Computed values

r²SCAN+rVV10 shifted to the HSE06 gap gives Pd2Se3 [Pmmn] a n(0) of 3.34, an electronic part of the relative permittivity (ε$_{el}$) of 11.2, a 589 nm refractive index of 4.39, a long-wavelength birefringence of 0.353, an optical birefringence at 589 nm of 0.501 and an E$_{onset}$ (direct absorption, α = 1/μm) of 1.63 eV.
r²SCAN shifted to the HSE06 gap gives orthorhombic Ca1 Na2 S4 Te1 [Imma] a n(0) of 2.82, an electronic part of the relative permittivity (ε$_{el}$) of 7.96, a 589 nm refractive index of 3.36, a long-wavelength birefringence of 0.255, an optical birefringence at 589 nm of 0.542 and an E$_{onset}$ (direct absorption, α = 1/μm) of 1.87 eV.
r²SCAN shifted to the HSE06 gap gives trigonal I1 O6 Pb1 Rh1 [P312] a n(0) of 2.27, an electronic part of the relative permittivity (ε$_{el}$) of 5.14, a 589 nm refractive index of 2.39, a long-wavelength birefringence of 0.165, an optical birefringence at 589 nm of 0.218 and an E$_{onset}$ (direct absorption, α = 1/μm) of 3.02 eV.
r²SCAN shifted to the HSE06 gap gives tetragonal La3 N5 W1 [I4/mcm] a n(0) of 2.82, an electronic part of the relative permittivity (ε$_{el}$) of 7.98, a 589 nm refractive index of 3.11, a long-wavelength birefringence of 0.065, an optical birefringence at 589 nm of 0.134 and an E$_{onset}$ (direct absorption, α = 1/μm) of 2.30 eV.
r²SCAN+rVV10 shifted to the HSE06 gap predicts that rhombohedral Ag3 As2 Cs3 [R$\bar{3}$m] has a n(0) of 2.65, an electronic part of the relative permittivity (ε$_{el}$) of 7.01, a 589 nm refractive index of 3.26, a long-wavelength birefringence of 0.008, an optical birefringence at 589 nm of 0.078 and an E$_{onset}$ (direct absorption, α = 1/μm) of 2.14 eV.
r²SCAN shifted to the HSE06 gap predicts that InNb(PO4)2(SO4) [Cc] has a n(0) of 1.71, an electronic part of the relative permittivity (ε$_{el}$) of 2.93, a 589 nm refractive index of 1.75, a long-wavelength birefringence of 0.039, an optical birefringence at 589 nm of 0.047 and a constringence of 26.
r²SCAN+U shifted to the HSE06 gap predicts that h-erbium manganite has a n(0) of 2.08, an electronic part of the relative permittivity (ε$_{el}$) of 4.31, a 589 nm refractive index of 2.17, a long-wavelength birefringence of 0.101, an optical birefringence at 589 nm of 0.065 and an E$_{onset}$ (direct absorption, α = 1/μm) of 2.65 eV.
In the lab, BaB2O4 (R-3c) shows a refractive index of 1.5534 (α, single crystal, at 532 nm, along c) and a size of the birefringence of 0.15 (α, single crystal, at 266 nm). r²SCAN shifted to the HSE06 gap gives BaB2O4 [R-3c] a n(0) of 1.61, an electronic part of the relative permittivity (ε$_{el}$) of 2.61, a 589 nm refractive index of 1.63, a long-wavelength birefringence of 0.076, an optical birefringence at 589 nm of 0.078 and a constringence of 67.
r²SCAN+rVV10 shifted to the HSE06 gap gives trigonal Br6 Np1 Tl2 [P$\bar{3}$1m] a n(0) of 1.95, an electronic part of the relative permittivity (ε$_{el}$) of 3.79, a 589 nm refractive index of 2.02, a long-wavelength birefringence of 0.097, an optical birefringence at 589 nm of 0.124 and an E$_{onset}$ (direct absorption, α = 1/μm) of 2.61 eV.
r²SCAN+rVV10 shifted to the HSE06 gap predicts that C8H22I6N2Pb [P21/c] has a n(0) of 1.97, an electronic part of the relative permittivity (ε$_{el}$) of 3.89, a 589 nm refractive index of 2.08, a long-wavelength birefringence of 0.112, an optical birefringence at 589 nm of 0.117 and a constringence of 10.
r²SCAN shifted to the HSE06 gap with spin–orbit coupling predicts that LaPdBi [F-43m] has a n(0) of 4.29, an electronic part of the relative permittivity (ε$_{el}$) of 18.4, a 589 nm refractive index of 4.03, an E$_{onset}$ (direct absorption, α = 1/μm) of 0.84 eV, a calculated absorption threshold measured from the band-gap energy of 0.56 eV and an E$_{onset}$ (direct absorption, α = 10/μm) of 1.18 eV.
r²SCAN+U shifted to the HSE06 gap gives monoclinic Cr1 Li4 Nb1 O6 [C2] a n(0) of 2.01, an electronic part of the relative permittivity (ε$_{el}$) of 4.04, a 589 nm refractive index of 2.05, a long-wavelength birefringence of 0.103, an optical birefringence at 589 nm of 0.115 and a constringence of 31.
r²SCAN+rVV10 shifted to the HSE06 gap gives C24H30N8O6S2 [P-1] a n(0) of 1.82, an electronic part of the relative permittivity (ε$_{el}$) of 3.30, a 589 nm refractive index of 1.93, a long-wavelength birefringence of 0.470, an optical birefringence at 589 nm of 0.670 and an E$_{onset}$ (direct absorption, α = 1/μm) of 3.19 eV.
r²SCAN+rVV10 shifted to the HSE06 gap gives orthorhombic C$_{6}$H$_{7}$NO$_{3}$S [Pca2$_{1}$] a n(0) of 1.68, an electronic part of the relative permittivity (ε$_{el}$) of 2.82, a 589 nm refractive index of 1.71, a long-wavelength birefringence of 0.174, an optical birefringence at 589 nm of 0.196 and a constringence of 31.
r²SCAN shifted to the HSE06 gap predicts that trigonal Na1 O6 Os1 Te1 [P312] has a n(0) of 2.16, an electronic part of the relative permittivity (ε$_{el}$) of 4.68, a 589 nm refractive index of 2.42, a long-wavelength birefringence of 0.464, an optical birefringence at 589 nm of 0.814 and an E$_{onset}$ (direct absorption, α = 1/μm) of 2.25 eV.
r²SCAN+rVV10 shifted to the HSE06 gap predicts that triclinic C$_{16}$H$_{20}$MnN$_{10}$O$_{4}$S$_{2}$ [P$\bar{1}$] has a n(0) of 1.78, an electronic part of the relative permittivity (ε$_{el}$) of 3.18, a 589 nm refractive index of 1.83, a long-wavelength birefringence of 0.530, an optical birefringence at 589 nm of 0.597 and a constringence of 22.